Crystal & Space group & Case & Theory & Remark & Total spin magnetic moment of the cell [Bohr magnetons] & Largest single-site spin moment (m$_{max}$) [Bohr magnetons] \\
\hline
Y3SiF5 & P-62m & neutral F vacancy (2-fold site), 27-atom cell & LDA & doubtful & 0.112 & 0.028 \\